Computed values

[ωB97M-V/C-PCM//B3LYP-D4] aqueous cleavage of the Si-H bond of Si(OSiH3)2(SiH3)-H (a cluster model of silicon's native oxide) by HF with H3O⁺, with 3 extra water molecules treated explicitly, 1 mol L⁻¹ preassembled etchant, via an associative pathway (remark: this method missed its lab check; the change with temperature is unreliable): log10 of the Eyring rate per bond in s⁻¹ (80 °C, 1 mol/L of preassociated etchant) = -2.9